DFT results

[DFT-PBEsol] CGeSi4 (Imm2, orthorhombic), (100) facet, 5.4 Å film: γ_surf = 1.2 J m-2